Calculated properties

At the GGA-PBEsol level, neutral P on the Zn site in Sn3Zn2HgP6 (P-4m2, #115) (24-atom simulation cell, with respect to the elemental phases) (remark: doubtful: it includes the strain energy of another functional's geometry) shows an energy of formation of 2.5 eV.

At the GGA-PBE level, a neutral Al vacancy in RhAl2 (P4/mmm) (24-atom cell, Al-rich) shows an energy of formation of 1.6 eV.

According to GGA-PBEsol, a neutral La vacancy in 3R-CuLaO2 (32-atom simulation cell, with respect to the elemental phases) has an energy of formation of 10.9 eV.

According to MACE-MPA-0 (machine-learned potential), a neutral O vacancy (site 8 of 8) in ZrTi3O8 (Pm) (24-atom cell, from the pure elements) (remark: doubtful) has an energy of formation of 5.2 eV.

According to PET-MAD-S 1.6 (machine-learned potential), a neutral Ge vacancy (site 2 of 4) in Ge2Si (P-1, #2) (24-site supercell, μ_Ge at the Ge-rich limit) has an energy of formation of 3.0 eV.

According to PET-OMat-S (machine-learned potential), a neutral Mg-on-Zn antisite in Mg3ZnSe4 (R-3m) (32-atom cell, from the pure elements) has an energy of formation of -1.7 eV.

At the r²SCAN level, neutral Pd on the Pt site in L11 PdPt (R-3m, #166) (32-site supercell, μ_Pd at the Pd-rich limit) (remark: doubtful: it includes the strain energy of another functional's geometry) shows an energy of formation of 0.0 eV.

According to GGA-PBEsol, a neutral Ba vacancy in InAuBaAs2 (P3m1, #156) (30-atom simulation cell, with respect to the elemental phases) has an energy of formation of 3.0 eV.

At the PET-MAD-S 1.6 (machine-learned potential) level, a neutral Al vacancy in AlNbHfC (P-3m1, #164) (32-atom simulation cell, with respect to the elemental phases) shows an energy of formation of 3.0 eV.

According to GGA-PBEsol, a neutral N interstitial in ordered Ge0.5Si2.5N4 (Pm, #6) (42-atom simulation cell, with respect to the elemental phases) (remark: doubtful: it includes the strain energy of another functional's geometry) has an energy of formation of 4.8 eV.

At the PBE+D3(BJ) level, a neutral O vacancy in α-SnO (32-site supercell, μ_O at the O-rich limit) shows an energy of formation of 3.9 eV.

At the PET-OMat-S (machine-learned potential) level, a neutral N vacancy in ordered Zr0.5Ti0.5N (P-6m2, #187) (36-atom simulation cell, with respect to the elemental phases) shows an energy of formation of 3.1 eV.